First-principles data

According to DFT-r2SCAN, RhSn2 [I4/mcm, tetragonal] has a lattice constant a of 6.431 Å, a lattice constant c of 5.710 Å, a density of 9.571 g/cm³, a mean distance to the nearest neighbour of 2.801 Å and a mean distance from Sn to its 15 nearest neighbours of 3.232 Å. Experiment gives it a = 6.411, c = 5.654 Å (CuAl2 type). Experiment gives RhSn2 (CoGe2 type) a density of 9.39 g/cm³ (low-temperature form).
According to DFT-r2SCAN, a tellurium-for-antimony substitution (site 4 of 4) in In5Al3As4Sb4 [R3m, rhombohedral] (1 in 12) has a lattice constant a of 4.386 Å, a lattice constant c of 85.85 Å, a mean distance from the doped site to its 4 nearest neighbours of 2.825 Å and a change in volume per atom of 0.743 %.
According to DFT-PBEsol, a magnesium-for-titanium substitution (10-fold site) in Ti3Co5 [Cmmm, orthorhombic] (1 in 12) has a lattice constant a of 6.364 Å, a lattice constant b of 7.646 Å, a lattice constant c of 3.881 Å, a mean distance from the doped site to its 10 nearest neighbours of 2.575 Å and a change in volume per atom of 0.417 %.
At the DFT-r2SCAN level, a cadmium-for-lutetium substitution in M'-LuTaO4 [P2/c, monoclinic] (1 in 4) shows a lattice constant a of 5.014 Å, a lattice constant b of 5.739 Å, a lattice constant c of 5.243 Å, a mean distance from the doped site to its 8 nearest neighbours of 2.486 Å and a change in volume per atom of 4.944 %.
According to DFT-r2SCAN, Nb2PtSi2 [P4/mbm, tetragonal] has a lattice constant a of 6.357 Å and a lattice constant c of 3.741 Å.
At the r²SCAN+D3(BJ) level, TiBr2I [Amm2] shows a lattice constant a of 6.113 Å, a lattice constant b of 12.14 Å and a lattice constant c of 6.731 Å.
At the DFT-r2SCAN level, a bismuth-for-zinc substitution in Mg2ZnO3 [P4/mmm, tetragonal] (1 in 8) shows a lattice constant a of 3.034 Å, a lattice constant c of 12.95 Å, a mean distance from the doped site to its 6 nearest neighbours of 2.307 Å and a change in volume per atom of 5.332 %.
At the DFT-HSE06 level, a hydrogen-for-oxygen substitution in AuOCl [R-3, rhombohedral] (1 in 12) shows a lattice constant a of 13.53 Å, a lattice constant c of 6.654 Å, a mean distance from the doped site to its 3 nearest neighbours of 2.048 Å and a change in volume per atom of 1.041 %.
At the r²SCAN+D3(BJ) level, HfZrI4Cl2 [C2, monoclinic] shows a lattice constant a of 7.282 Å, a lattice constant b of 12.39 Å, a lattice constant c of 6.286 Å, a density of 4.965 g/cm³, a mean distance to the nearest neighbour of 2.705 Å and a β of the conventional cell of 90.27 °.
At the DFT-r2SCAN level, YTaAl [P4/nmm, tetragonal] shows a lattice constant a of 4.098 Å and a lattice constant c of 8.092 Å.
At the DFT-r2SCAN level, a mercury-for-copper substitution in ScCuSnS3 [P21/m, monoclinic] (1 in 6) shows a lattice constant a of 3.863 Å, a lattice constant b of 9.895 Å, a lattice constant c of 6.707 Å, a mean distance from the doped site to its 4 nearest neighbours of 2.698 Å and a change in volume per atom of 2.390 %.
According to DFT-r2SCAN, SnGe2Se2Te [P3m1, trigonal] has a lattice constant a of 4.108 Å and a lattice constant c of 21.85 Å.